Computed values

Calculations on V5Mo2Cr2 (No. 2) with r2SCAN yield a 3d-projected local density of states at the Fermi level per eV per vanadium atom of 1.15, a 4d-projected local density of states at the Fermi level per eV per molybdenum atom of 0.43 and a 3d-projected local density of states at the Fermi level per eV per chromium atom of 0.76.
Calculations on Sc2MnSi2 (No. 12) with r2SCAN yield a mean atoms-in-molecules (AIM) charge on Sc of 1.51 e, a mean atoms-in-molecules (AIM) charge on Mn of -0.09 e and a mean atoms-in-molecules (AIM) charge on Si of -1.46 e.